First-principles data

Calculations on InSbSe in Pnma, No. 62 with a fit to the RPA's screening (on r2SCAN's bands) yield an inverse screening length of 1.17 Å⁻¹.

With a fit to the RPA's screening (on r2SCAN's bands), we obtain for Ag2CdSiTeS3 in Cm, No. 8 an inverse screening length of 1.24 Å⁻¹.